{"formula": "TiW4Si3C8", "sg": "P3m1", "xc": "PBEsol+DMFT", "largest paramagnetic-state d-shell local moment at long times [Bohr magnetons]": 0.069, "largest instantaneous d-electron local moment [Bohr magnetons]": 1.512, "quasiparticle mass enhancement 1/Z": 1.010}
{"formula": "intermetallic Cr8Pt", "sg": "I4/mmm", "xc": "PBEsol+DMFT", "largest paramagnetic-state d-shell local moment at long times [Bohr magnetons]": 0.235, "largest instantaneous d-electron local moment [Bohr magnetons]": 1.965, "quasiparticle mass enhancement 1/Z": 1.270}
{"formula": "Co4AsP3Se4", "sg": "Cm", "xc": "PBEsol+DMFT", "largest paramagnetic-state d-shell local moment at long times [Bohr magnetons]": 0.066, "largest instantaneous d-electron local moment [Bohr magnetons]": 1.324, "quasiparticle mass enhancement 1/Z": 1.166}
{"formula": "intermetallic CrCo3", "sg": "I4/mmm", "case": "biaxial ε∥ = -0.5%, (001) plane", "xc": "PBEsol+DMFT", "largest paramagnetic-state d-shell local moment at long times [Bohr magnetons]": 0.465, "largest instantaneous d-electron local moment [Bohr magnetons]": 2.061, "quasiparticle mass enhancement 1/Z": 1.635}
{"formula": "Ti2Te3 (titanium telluride)", "sg": "R-3", "xc": "PBEsol+DMFT", "largest paramagnetic-state d-shell local moment at long times [Bohr magnetons]": 0.391, "largest instantaneous d-electron local moment [Bohr magnetons]": 1.654, "quasiparticle mass enhancement 1/Z": 1.338}
{"formula": "intermetallic VPd3", "sg": "Pm-3m", "case": "biaxial ε∥ = +0.5%, (001) plane", "xc": "PBEsol+DMFT", "largest paramagnetic-state d-shell local moment at long times [Bohr magnetons]": 1.740, "largest instantaneous d-electron local moment [Bohr magnetons]": 2.441, "quasiparticle mass enhancement 1/Z": 2.640}
{"formula": "FeCo5Li2", "sg": "I4/mmm", "xc": "PBEsol+DMFT", "largest paramagnetic-state d-shell local moment at long times [Bohr magnetons]": 1.977, "largest instantaneous d-electron local moment [Bohr magnetons]": 2.427}
{"formula": "intermetallic Co9AgSn2", "sg": "P-3m1", "xc": "PBEsol+DMFT", "largest paramagnetic-state d-shell local moment at long times [Bohr magnetons]": 1.740, "largest instantaneous d-electron local moment [Bohr magnetons]": 1.912}